DFT results

r2SCAN gives Ba3Be3AsP2H3 in R3 a cell volume per atom of 17.8 Å3/atom.
PET-OMAD-S (machine-learned potential) gives Ge9C in R3m (-1.6% uniaxial deformation along [0001]) a cell volume per atom of 20.3 Å3/atom.
PET-OMat-S (machine-learned potential) gives Ga2AlAs3 in Cmc21 an elastic Debye temperature θD of 335.9 K.
DD-RSH-CAM predicts that SrAcGaO4 in I4mm (on the lattice of SrAcAlO4) has a calculated smallest valence-to-conduction band gap at the same k-point of 6.336 eV.
PET-OMat-S (machine-learned potential) predicts that VPd2Au in Fmmm has a bulk modulus B0 of 158 GPa.
r2SCAN+D3(BJ) gives Pd7Cd in Fm-3m (+1.2% uniaxial deformation along [110]) a density of states within about 0.2 eV of the Fermi energy of 1.331 states/eV per atom, an energy relative to the unstrained structure of 0.897 meV/atom and a uniaxial normal stress (compression negative) of 1.515 GPa.
r2SCAN predicts that La4Pt in P2/m has a density of states within about 0.2 eV of the Fermi energy of 1.258 states/eV per atom, a shear modulus (VRH average) of 10.81 GPa, an E_Hill of 28.55 GPa, an isotropic Poisson ratio (VRH) of 0.320, a longitudinal wave velocity of the polycrystalline aggregate of 2.427 km/s and a vt (polycrystal) of 1.248 km/s.
PBEsol predicts that Rb2IBrF2 in Cmcm has a calculated Eg of 1.86 eV.